When BiCu$_2$Se$_3$ (Cc, monoclinic) is calculated with r2SCAN+rVV10, the orbital-resolved DOS at E$_F$ for Bi 6s (eV⁻¹ per Bi atom) is 0.053, the orbital-resolved DOS at E$_F$ for Bi 6p (eV⁻¹ per Bi atom) is 0.11, the orbital-resolved DOS at E$_F$ for Cu 3d (eV⁻¹ per Cu atom) is 0.60 and the orbital-resolved DOS at E$_F$ for Se 4p (eV⁻¹ per Se atom) is 0.73.

When Cr$_{12}$Fe$_3$S$_{20}$ (P$\bar{1}$, triclinic) is calculated with DFT (r2SCAN), the orbital-resolved DOS at E$_F$ for Fe 3d (eV⁻¹ per Fe atom) is 0.61, the orbital-resolved DOS at E$_F$ for Cr 3d (eV⁻¹ per Cr atom) is 0.30 and the orbital-resolved DOS at E$_F$ for S 3p (eV⁻¹ per S atom) is 0.069.